DFT-HSE06 predicts that copper incorporated on the boron sublattice in BN in F-43m (charge +1, spin 3/2, about Td symmetry, nucleus: N with 4 B at 1.55 to 1.57 Å, 3.97 Å from the atom with the most spin, mean of 12 alike) has a ¹⁴N Fermi contact hyperfine constant of 1.67 MHz, a dipolar hyperfine coupling T of ¹⁴N (A∥ = A_iso + 2T) of 0.79 MHz, a quadrupolar coupling constant CQ for nitrogen-14 of 0.23 MHz, an EFG asymmetry parameter η of 0.33, a site spin magnetisation (Voronoi-cell integration) of 0.035 electrons and an atomic s spin population ρs (PAW sphere) of 0.002 electrons.
DFT-HSE06 predicts that Zn_Al–Zn_Al in wurtzite aluminum nitride in No. 186 (charge +1, spin 3/2, about Cs symmetry, nucleus: N with 2 Al at 1.86 to 1.92 Å and 2 Zn at 1.99 Å, 3.27 Å from the atom with the most spin) has a ¹⁴N Fermi contact hyperfine constant of 4.94 MHz, a dipolar hyperfine coupling T of ¹⁴N (A∥ = A_iso + 2T) of 7.27 MHz, a quadrupolar coupling constant CQ for nitrogen-14 of 4.23 MHz, an EFG asymmetry parameter η of 0.33, a site spin magnetisation (Voronoi-cell integration) of 0.542 electrons and an atomic s spin population ρs (PAW sphere) of 0.013 electrons.
r2SCAN on HSE06 geometries gives Sc_Ga–V_N in wurtzite gallium(III) nitride (charge -1, spin 1, about Cs symmetry, nucleus: N with 4 Ga at 1.94 to 1.99 Å, 4.33 Å from the atom with the most spin, mean of 2 alike) (remark: the ground state is unsure; in a test radical the isotropic part was over 25% off the all-electron value) a ¹⁴N Fermi contact hyperfine constant of 8.21 MHz and a dipolar hyperfine coupling T of ¹⁴N (A∥ = A_iso + 2T) of 0.91 MHz.